Computed values

With DFT-r2SCAN, we obtain for Bi₂MgO₄ (C2/m) a bulk modulus K of 59 GPa.
Calculations on MgIr₂S₄ (Fd3̄m) with DFT-r2SCAN yield a bulk modulus K of 116 GPa.
With DFT-r2SCAN, we obtain for CaGeN₂ (I4̄2d) a bulk modulus K of 126 GPa.
Calculations on KNbSe₂ (P2₁/m) with r2SCAN+rVV10 yield a bulk modulus K of 60 GPa.
Calculations on Mn₃₁OsN₃₂ (Pm3̄m) with DFT-r2SCAN yield a bulk modulus K of 205 GPa.
Calculations on LaRhC₂ (P4₁) with DFT-r2SCAN yield a bulk modulus K of 150 GPa.
With DFT-r2SCAN, we obtain for CaGa2N2 (R-3m) a bulk modulus K of 135 GPa.
With r2SCAN+U, we obtain for Mg₃W₂O₁₀ (P4₂/mnm) a bulk modulus K of 154 GPa.
With DFT-r2SCAN, we obtain for CaBi4Si3O13 (P63) a bulk modulus K of 83 GPa.
With r2SCAN+rVV10, we obtain for Cs4Zr5O12 (P63/mmc) a bulk modulus K of 83 GPa.
With DFT-r2SCAN, we obtain for CaThGe3O9 (R-3) a bulk modulus K of 183 GPa.
With DFT-r2SCAN, we obtain for Na₄Zr₃O₈ (P4₁32) a bulk modulus K of 68 GPa.
With DFT-r2SCAN, we obtain for Heusler Ru₂TiGa a bulk modulus K of 232 GPa.
With r2SCAN+U, we obtain for Cs₁₆Li₁₆Co₇BO₃₂ (P1) a bulk modulus K of 40 GPa.
With r2SCAN+U, we obtain for KCa₆V₄O₁₇ (C2/m) a bulk modulus K of 73 GPa.
Calculations on V₁₂N₁₃ (P6̄m2) with DFT-r2SCAN yield a bulk modulus K of 348 GPa.
With r2SCAN+rVV10, we obtain for Cs₃₆TlBr₃₉ (Pmm2) a bulk modulus K of 14 GPa.
Calculations on Ba₂Nd₂Fe₄O₁₁ (Cmmm) with r2SCAN+U yield a bulk modulus K of 159 GPa.
With DFT-r2SCAN, we obtain for KMo₂O₄ (P1̄) a bulk modulus K of 92 GPa.
Calculations on NaIn₂Ga (Pnma) with r2SCAN+rVV10 yield a bulk modulus K of 39 GPa.
Calculations on NaMn₂Si₂Te₆ (P3̄1c) with DFT-r2SCAN yield a bulk modulus K of 39 GPa.
Calculations on ordered Ba₁.₅Sr₀.₅C₃ (P1) with r2SCAN+rVV10 yield a bulk modulus K of 54 GPa.
With DFT-r2SCAN, we obtain for TiTa₆V₁₂WS₃₈ (P1) a bulk modulus K of 39 GPa.
With DFT-r2SCAN, we obtain for magnesium telluride (F4̄3m) a bulk modulus K of 37 GPa.